Computed values

We ran PBEsol ΔSCF on r2SCAN geometries on a Ti atom (bonded to 3 O at 1.92 to 2.19 Å and 3 N at 2.12 to 2.25 Å; bonded to the added O; 0.4 Å outside the electrode's outer plane) at O on N's site (0.3 Å into the electrode from the electrode's outer plane) in a stack of TiN(001)/m-HfO$_2$(010)/TiN(001) stack with 7.5 extra O atoms per nm² (remark: atoms' shifts narrowly missed their lab check; one small model of the interface) and found that its Ti 2p3/2 core-electron binding energy (CEBE) from the Fermi level, with one-line calibration to experiment is 456.64 eV, its Ti 2p core-electron binding energy (CEBE) minus its mean inside the electrode without the defect is 1.07 eV, its initial-state part of ΔE$_B$(Ti 2p) w.r.t. the mean E$_B$ of interior electrode sites with the defect absent is 1.05 eV and its Ti 2p final-state shift vs. the mean peak position in the electrode interior in the absence of the defect is 0.02 eV.
When a surface Ti atom (bonded to 5 N, and to O of the adsorbate; level with the adsorbate-free surface's top heavy atom; one of 2 alike) beside reacted BuPO3H2 (split into C4H10O3P (on Ti) and H (on Ti)) on clean (100)-oriented TiN surface (coverage 0.56 per nm²) is calculated with RPBE ΔSCF on r2SCAN+rVV10 geometries (remark: its lab check passed, but had no case like this; its calibration, in a metal, may not carry over; other products may be lower), the Ti 2p3/2 core-level binding energy (CLBE, Fermi-level reference, aligned to one measured peak) is 455.22 eV.
We ran PBEsol ΔSCF on r2SCAN geometries on a Ti atom (bonded to 6 N at 1.72 to 2.54 Å; bonded to the added N; 0.4 Å outside the electrode's outer plane against the amorphous SiO2) at N on O's site (2.1 Å into the amorphous SiO2 from the electrode's outer plane) in a stack of amorphous HfO2 and amorphous SiO2 between TiN(001) electrodes with 1.7 more O per nm² (remark: atoms' shifts narrowly missed their lab check; one small model of the interface; the stack has a lower, rebuilt form) and found that its Ti 2p3/2 core-electron binding energy (CEBE) from the Fermi level, with one-line calibration to experiment is 455.66 eV, its Ti 2p core-electron binding energy (CEBE) minus its mean inside the electrode without the defect is 0.08 eV, its initial-state part of ΔE$_B$(Ti 2p) w.r.t. the mean E$_B$ of interior electrode sites with the defect absent is -0.63 eV and its Ti 2p final-state shift vs. the mean peak position in the electrode interior in the absence of the defect is 0.71 eV.
We ran RPBE ΔSCF on r2SCAN+rVV10 geometries on a surface Ti atom (bonded to 8 Si, and to Br of the adsorbate; 0.1 Å above the adsorbate-free surface's top heavy atom; one of 2 alike) beside reacted Br2 (split into 2 × Br (on Ti)) on bare, unpassivated (001) surface of the C54 polymorph of TiSi$_2$ (coverage 0.64 per nm²) (remark: its lab check passed, but had no case like this; the thin slab distorts; the surface is metastable, as it has a lower form; its calibration, in a metal, may not carry over; other products may be lower) and found that its Ti 2p3/2 core-level binding energy (CLBE, Fermi-level reference, aligned to one measured peak) is 454.21 eV.
When a surface Ti atom (bonded to 5 O, and to O of the adsorbate; 1.3 Å below the adsorbate-free surface's top heavy atom) beside reacted MoO2Cl2 (split into ClMoO2 (on O and Ti) and Cl (on Ti)) on bare rutile TiO2(110) (coverage 0.87 per nm²) is calculated with HSE06 ΔSCF on r2SCAN+rVV10 geometries (remark: its lab check passed, but had no case like this; its calibration, in a metal, may not carry over; other products may be lower; less sure for a transition metal in a compound), the binding energy E$_b$ of the titanium 2p3/2 level with respect to the vacuum level of the surface without adsorbates (calibrated to one measured line) is 464.45 eV.
We ran PBEsol ΔSCF on r2SCAN+rVV10 geometries on a Ti atom (bonded to 4 I, and to 2 O of the surface) of intact adsorbed TiI4 on non-crystalline HfO$_2$ carrying 6.7 OH per nm² of surface (coverage 0.84 per nm²) (remark: its lab check passed, but had no case like this; one small patch, and a learned potential made the glass; its calibration, in a metal, may not carry over; less sure, as electrons probably drifted into a level that the hole pulls down; less sure for a transition metal in a compound) and found that its binding energy E$_b$ of the titanium 2p3/2 level with respect to the vacuum level of the surface without adsorbates (calibrated to one measured line) is 461.41 eV.
We ran PBEsol ΔSCF on r2SCAN+rVV10 geometries on a surface Ti atom (bonded to H and 9 Ti; level with the adsorbate-free surface's top heavy atom; one of 2 alike) beside reacted EtSH (split into C2H5S (on Ti) and H (on Ti)) on clean (0001) surface of titanium (coverage 0.84 per nm²) (remark: its lab check passed, but had no case like this; other products may be lower) and found that its Ti 2p3/2 core-level binding energy (CLBE, Fermi-level reference, aligned to one measured peak) is 453.66 eV and its E$_B$(Ti 2p3/2) − E$_B$(substrate Ti 2p3/2) is -0.07 eV.